DFT results

| Crystal | Space group | Functional | Remark | Formation energy per atom [eV per atom] |
|---|---|---|---|---|
| BaIrO3 | C2/c | DFT (r2SCAN) | - | -1.78 |
| Bi4Si3O12 | I-43d | DFT-LDA | doubtful: it includes the strain energy of another functional's geometry | -2.36 |